DFT results

- wurtzite gallium nitride (P63mc, no. 186), defect pair of cadmium on the gallium site and germanium on the gallium site, charge +1, spin 1/2, about C1 symmetry, nucleus: Ga with 4 N at 1.93 to 1.95 Å, 1.95 Å from the atom with the most spin, the lower in isotropic coupling's size of 2 such: r2SCAN on HSE06 geometries (remark: the isotropic part lacks core polarization; in a test radical the isotropic part was over 25% off the all-electron value) A_iso(⁶⁹Ga) -71.5 MHz, b(⁶⁹Ga) (axial hf term, A∥ = a + 2b) 1.79 MHz